Computed values

LaCoC2 (space group Amm2), Rh substituting for Co, 1 in 8
functional: PBEsol
substitution energy: -0.01 eV

ScIn2AlN4 (space group P2/m), S substituting for N (next to 2 Al, 3 In and 1 Sc), 1 in 16
functional: LDA
remark: doubtful: it includes the strain energy of another functional's geometry
substitution energy: 1.71 eV

Tl$_{5}$F$_{3}$Br$_{2}$ (space group C2/m), chlorine dopant on a fluorine site (Cl$_\text{F}$) (4-fold site), substituted fraction x = 1/9
functional: r2SCAN
substitution energy: 1.59 eV

NaCd$_{4}$As$_{3}$ (space group R-3m), bismuth dopant on a cadmium site (Bi$_\text{Cd}$) (4-fold site), substituted fraction x = 1/16
functional: r2SCAN
substitution energy: 1.47 eV

ZnSnSb2 (space group I-42d), Ta substituting for Zn, 1 in 8
functional: PBEsol
substitution energy: 2.71 eV

Ni3Bi2Se2 (space group I213), S substituting for Se, 1 in 8
functional: optB88-vdW
remark: doubtful: it includes the strain energy of another functional's geometry
substitution energy: -0.63 eV

Ti$_{5}$Co$_{4}$Pd (space group P4/mmm), zinc dopant on a cobalt site (Zn$_\text{Co}$) (13-fold site), substituted fraction x = 1/16
functional: PET-OMat-S (machine-learned potential)
substitution energy: 0.61 eV

IrCuAl$_{2}$ (space group Fm-3m), gallium dopant on an aluminum site (Ga$_\text{Al}$), substituted fraction x = 1/16
functional: HSE06
substitution energy: 0.74 eV

Ti$_{4}$W$_{4}$C$_{5}$ (space group R3m), oxygen dopant on a carbon site (O$_\text{C}$) (site 2 of 3), substituted fraction x = 1/10
functional: PBEsol
substitution energy: -2.01 eV

HfZr$_{3}$Al$_{2}$C$_{2}$ (space group P3m1), germanium dopant on a carbon site (Ge$_\text{C}$) (next to 6 Zr), substituted fraction x = 1/8
functional: r²SCAN+SOC
substitution energy: 3.14 eV

Ti$_{3}$Pd$_{5}$ (space group P4/mmm), tungsten dopant on a palladium site (W$_\text{Pd}$) (next to 5 Pd and 5 Ti), substituted fraction x = 1/20
functional: PET-OMat-S (machine-learned potential)
substitution energy: 2.67 eV

Au$_{5}$Sn (space group R32), iridium dopant on a gold site (Ir$_\text{Au}$) (next to 10 Au and 2 Sn), substituted fraction x = 1/20
functional: BEEF-vdW
remark: doubtful: it includes the strain energy of another functional's geometry
substitution energy: 1.01 eV

MgSiPAs (space group I212121), Te substituting for As, 1 in 10
functional: optB88-vdW
remark: doubtful: it includes the strain energy of another functional's geometry
substitution energy: 1.18 eV

CsAgCl$_{3}$ (space group I4/mmm), barium dopant on a cesium site (Ba$_\text{Cs}$), substituted fraction x = 1/6
functional: MACE-MPA-0 (machine-learned potential)
substitution energy: -2.80 eV

ZrTiSn (space group P4/nmm), tantalum dopant on a zirconium site (Ta$_\text{Zr}$), substituted fraction x = 1/8
functional: PBEsol
substitution energy: 1.39 eV

Zn2SiF8 (space group C2/m), O substituting for F (2-fold site), 1 in 24
functional: HSE06
remark: doubtful: it includes the strain energy of another functional's geometry
substitution energy: 3.47 eV

Bi2Al4O9 (space group Pbam), Cd substituting for Al (6-fold site), 1 in 8
functional: HSE06
remark: doubtful: it includes the strain energy of another functional's geometry
substitution energy: 8.41 eV

B$_{5}$N$_{4}$P (space group I-4), sulfur dopant on a nitrogen site (S$_\text{N}$), substituted fraction x = 1/16
functional: PET-OMat-S (machine-learned potential)
substitution energy: 3.06 eV

Pd$_{5}$AuAl$_{6}$ (space group P2/m), silver dopant on a palladium site (Ag$_\text{Pd}$) (site 2 of 3), substituted fraction x = 1/20
functional: PET-OMAD-S (machine-learned potential)
substitution energy: 1.70 eV

Na$_{2}$PtS$_{2}$ (space group Cmc2$_{1}$), tellurium dopant on a sulfur site (Te$_\text{S}$) (7-fold site), substituted fraction x = 1/12
functional: SevenNet-0 (machine-learned potential)
substitution energy: 0.68 eV

ScSe$_{2}$, zirconium dopant on a scandium site (Zr$_\text{Sc}$) in a sheet, substituted fraction x = 1/12
functional: PBEsol
substitution energy: 0.75 eV

Ga$_{2}$TeS (space group Cm), silicon dopant on a gallium site (Si$_\text{Ga}$) (site 1 of 6), substituted fraction x = 1/18
functional: rVV10
remark: doubtful
substitution energy: 1.10 eV

Ta8Nb2C5 (space group P-1), Hf substituting for Ta (site 1 of 4), 1 in 16
functional: PET-OMat-S (machine-learned potential)
substitution energy: -0.01 eV

Sb$_{8}$Se$_{3}$ (space group C2/m), sulfur dopant on a selenium site (S$_\text{Se}$) (3-fold site), substituted fraction x = 1/9
functional: r²SCAN+D3(BJ)
substitution energy: 0.01 eV

tetragonal Pt$_{3}$Al (space group P4/mbm), magnesium dopant on an aluminum site (Mg$_\text{Al}$), substituted fraction x = 1/8
functional: PET-MAD-S 1.6 (machine-learned potential)
substitution energy: 0.65 eV

double perovskite WCdBa2O6, gallium dopant on a cadmium site (Ga(Cd)), 1 of 4 replaced
functional: TM
remark: doubtful: it includes the strain energy of another functional's geometry
substitution energy: 0.44 eV

EuGe2-type BaSi$_{2}$, tungsten dopant on a barium site (W$_\text{Ba}$), substituted fraction x = 1/9
functional: r2SCAN
substitution energy: 4.45 eV

SrAg$_{7}$Zn$_{5}$ (space group C2), cadmium dopant on a zinc site (Cd$_\text{Zn}$) (next to 6 Ag and 4 Zn), substituted fraction x = 1/10
functional: r2SCAN
substitution energy: 0.05 eV

CaSnO3 (space group Pnma), P substituting for O (next to 2 Ca and 2 Sn), 1 in 24
functional: HSE06
substitution energy: 6.90 eV

Ti$_{5}$Ge$_{3}$ (space group P6$_{3}$/mcm), iron dopant on a germanium site (Fe$_\text{Ge}$), substituted fraction x = 1/12
functional: r2SCAN
substitution energy: 2.58 eV

Al$_{2}$CO (space group I-42d), sulfur dopant on an oxygen site (S$_\text{O}$), substituted fraction x = 1/8
functional: PBEsol
substitution energy: 4.16 eV

NaHgPO$_{4}$ (space group Cmcm), arsenic dopant on a phosphorus site (As$_\text{P}$), substituted fraction x = 1/4
functional: PET-OMat-S (machine-learned potential)
substitution energy: 3.88 eV